Calculated properties

Calculations on a (101)-oriented Au4MgCs2 surface [Pnma] with r²SCAN yield a surface energy of 0.29 J/m2.
With r²SCAN, we obtain for the (001) surface of Ca2HfRuO6 [Cc] (remark: may be polar) a surface energy of 1.39 J/m2.
Calculations on a (100)-oriented As2Se3 surface [P21/m] with r2SCAN+D4 yield a surface energy of 0.16 J/m2.
With r2SCAN+U, we obtain for the (001) surface of CuMn3F8 [C2/m] (another cut) (remark: may be polar) a surface energy of 0.49 J/m2.
With r²SCAN, we obtain for a (010)-oriented Bi2BaO5 surface [Cmcm] a surface energy of 0.48 J/m2.
With r2SCAN+rVV10, we obtain for a (11-20)-oriented NiMnTiHfSi2 surface [P31m] a surface energy of 2.52 J/m2.
Calculations on the (01-12) surface of BaHg2(AsO4)2 [R-3] with r²SCAN yield a surface energy of 0.42 J/m2.
Calculations on a (0001)-oriented MoP2S2 surface [P3m1] with r2SCAN+rVV10 yield a surface energy of 0.15 J/m2.
With r2SCAN+rVV10, we obtain for the (110) surface of AsTeBr [F-43m] a surface energy of 0.23 J/m2.
With r²SCAN, we obtain for a (112)-oriented TiNa8O6 surface [I-4] (remark: perhaps lowered by a distortion) a surface energy of 0.51 J/m2.
Calculations on a (310)-oriented Co4LaB4 surface [P42/n] (spin polarisation off) with r²SCAN yield a surface energy of 1.82 J/m2.
Calculations on a (01-12)-oriented AlGa4Cu3V12N4 surface [R3] with r²SCAN yield a surface energy of 2.51 J/m2.